Zr2GeSeS4 (R3m)
functional: HSE
magnetization M: 0.0 μB per atom